- BaLa2ZnO5 in I4/mcm, No. 140, Sr-for-Ba substitution, 1 out of 4: DFT-HSE06 energy of substitution 0.26 eV
- La2Cu2O5 in Pbam, No. 55, vanadium-for-La substitution, 1 out of 8: DFT-HSE06 (remark: doubtful: it includes the strain energy of another functional's geometry) energy of substitution 2.66 eV
- In3Ga2Al3As8 in Cm, B substituting for Al (site 1 of 3), 1 in 9: r²SCAN+D3(BJ) energy of substitution 2.01 eV
- Zr3O in P6_322, No. 182, Pb-for-Zr substitution, 1 out of 18: DFT-r2SCAN energy of substitution 0.95 eV
- zircon-type ScVO4 in I4_1/amd, No. 141, Y-for-vanadium substitution, 1 out of 6: PET-OMAD-S (machine-learned potential) energy of substitution 2.94 eV
- HfGeO4 in P4/nbm, No. 125, Ti-for-Hf substitution, 1 out of 8: PET-OMat-S (machine-learned potential) energy of substitution 2.60 eV
- BeAs2 in C2/c, No. 15, P-for-As substitution (site 2 of 5), 1 out of 16: SevenNet-0 (machine-learned potential) energy of substitution -0.22 eV
- FeB4 in Pnnm, C substituting for B (6-fold site), 1 in 32: DFT (LDA) (remark: doubtful: it includes the strain energy of another functional's geometry) energy of substitution 1.57 eV
- TiSnSe4 in P-3m1, Ta substituting for Ti, 1 in 6: r²SCAN+D3(BJ)+SOC energy of substitution 1.16 eV
- Ta2Ru3Pd3 in Pmmm, No. 47, In-for-Pd substitution (next to 2 Pd, 6 Ru and 4 Ta), 1 out of 12: MACE-MPA-0 (machine-learned potential) energy of substitution 0.76 eV
- Nb5Ge3 in Fmmm, No. 69, Be-for-Ge substitution (10-fold site), 1 out of 12: DFT-PBEsol energy of substitution 1.54 eV
- Mg2Rh5GaB2 in P4/mbm, No. 127, Sn-for-Ga substitution, 1 out of 4: DFT-r2SCAN energy of substitution 0.76 eV